Calculations on a Si dangling bond (backed by two O and one Si) with added S near the interface of SiO2 on Si0.75Ge0.25(110) strained to Si (1.4 Å into the a-SiO₂ from interface 1) with HISS (remark: one site in one model; shallow levels aren't counted; a lower structure may be missing; the passivant also bonds to other atoms) yield a stable charge with the Fermi level at the VBM of Si0.75Ge0.25 of 1 e and a stable charge with the Fermi level at the CBM of Si0.75Ge0.25 of -1 e. Calculations on a Si vacancy with added 2 H near the interface of pseudomorphic Si0.75Ge0.25 on Si(001) (located in Si₀.₇₅Ge₀.₂₅, interface 1 at a distance of 3.4 Å) with HISS (remark: one site in one model; shallow levels aren't counted) yield a stable charge with the Fermi level at the VBM of Si0.75Ge0.25 of 0.00 e and a stable charge with the Fermi level at the CBM of Si0.75Ge0.25 of -1 e.